{"compound": "γ-brass Au5Cd8", "system": "point defect Vac_{Cd} (q = 0) (11-fold site), 26-atom supercell, Au-rich conditions", "method": "MACE-MPA-0 (machine-learned potential)", "formation energy [eV]": -0.16}
{"compound": "RuAl2", "space_group": "Fddd", "system": "point defect Vac_{Al} (q = 0), 24-atom supercell, Ru-rich conditions", "method": "DFT-PBE", "remark": "doubtful: it includes the strain energy of another functional's geometry", "formation energy [eV]": 2.13}
{"compound": "Ag10Cu2Sn3Sb", "space_group": "Pm", "system": "point defect Vac_{Ag} (q = 0) (site 7 of 10), 32-atom simulation cell, with respect to the elemental phases", "method": "revPBE", "remark": "doubtful: it includes the strain energy of another functional's geometry", "formation energy [eV]": 0.25}
{"compound": "TiNbB2", "space_group": "Amm2", "system": "point defect Vac_{B} (q = 0) (site 2 of 2), 28-atom simulation cell, with respect to the elemental phases", "method": "DFT-r2SCAN", "formation energy [eV]": 3.49}
{"compound": "HfNbCN", "space_group": "R3m", "system": "point defect Nb_{Hf} (q = 0), 28-atom simulation cell, with respect to the elemental phases", "method": "PET-MAD-S 1.6 (machine-learned potential)", "formation energy [eV]": 1.19}
{"compound": "ordered HfS1.5Te0.5", "space_group": "P3m1", "system": "point defect Vac_{S} (q = 0) (site 2 of 3), 24-atom simulation cell, with respect to the elemental phases", "method": "DFT-PBE", "remark": "doubtful: it includes the strain energy of another functional's geometry", "formation energy [eV]": 4.08}
{"compound": "MgZn2S3", "space_group": "Cm", "system": "point defect Vac_{Zn} (q = 0) (site 2 of 4), 36-atom simulation cell, with respect to the elemental phases", "method": "DFT-PBE", "formation energy [eV]": 4.33}
{"compound": "platinum ditelluride (PtTe2)", "space_group": "P-3m1", "system": "point defect Te_{Pt} (q = 0), 27-atom supercell, Te-rich conditions", "method": "PBE+D3(BJ)", "remark": "doubtful: the cell, or its vacuum, may be too small for this result", "formation energy [eV]": 0.68}
{"compound": "In2AlGaS6", "space_group": "R3", "system": "point defect Al_{In} (q = 0) (site 2 of 2), 30-atom simulation cell, with respect to the elemental phases", "method": "DFT-PBE", "remark": "doubtful: it includes the strain energy of another functional's geometry", "formation energy [eV]": -1.45}
{"compound": "Sn2PtS6", "space_group": "P-3m1", "system": "neutral Sn-on-Pt antisite, 36-atom cell, from the pure elements", "method": "DFT-PBE", "remark": "doubtful: it includes the strain energy of another functional's geometry", "formation energy [eV]": -0.06}
{"compound": "zinc germanium nitride (ZnGeN2)", "space_group": "R-3m", "system": "point defect Vac_{N} (q = 0), 28-atom simulation cell, with respect to the elemental phases", "method": "DFT-PBEsol", "formation energy [eV]": 2.06}
{"compound": "ordered Hf0.25Ti0.75Si2", "space_group": "C222", "system": "point defect Vac_{Ti} (q = 0) (site 1 of 2), 24-atom simulation cell, with respect to the elemental phases", "method": "DFT-PBE", "remark": "doubtful: it includes the strain energy of another functional's geometry", "formation energy [eV]": 3.76}
{"compound": "half-Heusler YPdSb", "system": "point defect Vac_{Sb} (q = 0), 24-atom simulation cell, with respect to the elemental phases", "method": "MACE-MPA-0 (machine-learned potential)", "formation energy [eV]": 3.67}
{"compound": "TiMoS2Se2", "space_group": "P3m1", "system": "neutral F interstitial, 24-atom cell, from the pure elements", "method": "PET-MAD-S 1.6 (machine-learned potential)", "remark": "doubtful: it includes the strain energy of another functional's geometry", "formation energy [eV]": -2.44}
{"compound": "palladium silicide (Pd2Si)", "space_group": "Pnma", "system": "point defect Vac_{Pd} (q = 0) (4-fold site), 24-atom supercell, Pd-rich conditions", "method": "PET-OMat-S (machine-learned potential)", "formation energy [eV]": 1.72}
{"compound": "Ge2SiC3", "space_group": "Cm", "system": "neutral H interstitial, 36-atom cell, from the pure elements", "method": "DFT (LDA)", "remark": "doubtful: it includes the strain energy of another functional's geometry", "formation energy [eV]": 1.49}
{"compound": "LiCuIn2Se4", "space_group": "I-4", "system": "point defect Vac_{Cu} (q = 0), 32-atom simulation cell, with respect to the elemental phases", "method": "PET-OMAD-S (machine-learned potential)", "formation energy [eV]": 0.67}
{"compound": "β-potassium carbonate", "system": "point defect Vac_{C} (q = 0), 36-atom simulation cell, with respect to the elemental phases", "method": "DFT-r2SCAN", "remark": "doubtful", "formation energy [eV]": 7.10}
{"compound": "TiSnSe4", "space_group": "P-3m1", "system": "point defect Vac_{Se} (q = 0) (next to 3 Ti), 24-atom simulation cell, with respect to the elemental phases", "method": "DFT (LDA)", "formation energy [eV]": 2.45}
{"compound": "W2MoGeSi5", "space_group": "Fmm2", "system": "point defect Ge_{W} (q = 0), 27-atom simulation cell, with respect to the elemental phases", "method": "PET-OMat-S (machine-learned potential)", "formation energy [eV]": 4.49}
{"compound": "CdZnIn4O8", "space_group": "F-43m", "system": "point defect Vac_{O} (q = 0) (next to 3 In and 1 Zn), 28-atom simulation cell, with respect to the elemental phases", "method": "DFT-PBE", "formation energy [eV]": 3.64}
{"compound": "zinc-blende gallium arsenide", "space_group": "F-43m", "system": "point defect Vac_{As} (q = 0), 32-atom supercell, Ga-rich conditions", "method": "PET-OMat-S (machine-learned potential)", "formation energy [eV]": 2.33}
{"compound": "LiSiNO", "space_group": "Pca21", "system": "neutral O interstitial, 32-atom cell, from the pure elements", "method": "DFT-PBE", "formation energy [eV]": 1.44}
{"compound": "cubic perovskite rubidium magnesium fluoride", "space_group": "Pm-3m", "system": "point defect Vac_{F} (q = 0), 35-atom simulation cell, with respect to the elemental phases", "method": "DFT-PBE", "formation energy [eV]": 6.67}